Calculated properties

Li₂TaNbO₆ [R3] by DFT-r2SCAN → maximum TSM electromechanical coupling k² 40.5 %, maximum clamped-film piezoelectric constant e31,f 3.82 C/m2, highest piezoelectric harvester figure of merit 36.5 GPa